Crystal	Method	Remark	Energy of the segregated solute minus that at its most stable site in bulk Cu [eV]
Ag diffusion along the Σ5 (310)[001] symmetric tilt grain boundary in fcc Cu	DFT (PBEsol)	the same calculation in r2SCAN missed its lab check	-0.77